DFT results

Task: estimate the optB88-vdW//rev-vdW-DF2 result for CHCHCHC adsorbed on Si-terminated CoSi2(111) (remark: the same calculation in rev-vdW-DF2 missed its lab check).
Answer: energy of formation from CH₄(g) and H₂(g) 5.06 eV

Task: estimate the ωB97X-D3(BJ) result for gaseous BCl2(NCO)⁺ (doublet, cation of: dichloro(isocyanato)borane).
Answer: ZPE 0.545 eV and highest vibrational frequency in the harmonic approximation 2456 cm⁻¹

Q: What does DFT (r2SCAN) give for a free-standing (100) slab, 1.72 nm thick, of TaAs (space group I4₁md) (conduction along [010] at 300 K, 10 atomic planes thick) (remark: not checked against measurements; very sensitive to the Fermi level)?
A: The ballistic conductance per unit width G/W is 2.51 G₀/nm, the conductance per unit cross-section in the ballistic limit is 0.113 ×10¹⁵ S/m², the bulk-normalized ballistic conductance per area is 2.77 and the conductivity ratio σ/σ_bulk assuming equal, constant relaxation times is 1.56.

Q: What does CCSD(T)//ωB97X-D3(BJ) give for the gas-phase dissociative ionization e⁻ + AsH(NHMe)2 → As(NHMe)2 + H⁺ + 2 e⁻ (remark: not checked against measurements)?
A: The Eth (thermochemical, 0 K) is 16.57 eV.

Q: What does PBEsol + Boltzmann transport with a constant mean free path give for BaPd₂Sb₂ (space group I4/mmm) (DFT-r2SCAN optimised crystal structure) (remark: the same calculation in r2SCAN missed its lab check; without dispersion, so weakly bound layers or chains may lie too far apart)?
A: The effective carrier density derived from the magnitude of the averaged Hall coefficient at 295 K is 14.9 ×10²² cm⁻³ and the Hall-effect mobility at 295 K per nm of carrier mean free path is 0.259 cm2/V·s.

Q: What does hybrid DFT (HSE06) give for Al-site Os (Os_Al) in corundum (Al₂O₃) (overall spin moment 1 μB when the defect charge is 0, 0 μB when it is -1)?
A: The acceptor level (0/-1) above Ev is 4.94 eV and the acceptor level (0/-1) below Ec is 3.18 eV.

Q: What does HSE06-D3//r²SCAN+rVV10 give for TiCl₄ adsorbate on a bare m-ZrO₂(001) slab (intact molecule, surface coverage 0.93 nm^-2) (remark: not checked against measurements; the surface is metastable, as it has a lower form; at best metastable, as a reacted form is lower in r2SCAN+rVV10)?
A: The binding energy to the surface (negative if bound) is -3.40 eV.

Task: estimate the optB88-vdW//r²SCAN+rVV10 result for the reaction MoCl5 → MoCl4* + Cl* at a full inhibitor layer of butyltrihydroxysilane (bound by Si(nBu)(OH)3 → SiC4H11O3* + ½ H2; 5.6 per nm²), less one molecule per cell, on bare TiN(100) (1.78 nm² cell) (remark: not checked against measurements; a product has no bond to the surface, and might desorb).
Answer: ΔE_rxn (separated reactants → adsorbed products) -2.14 eV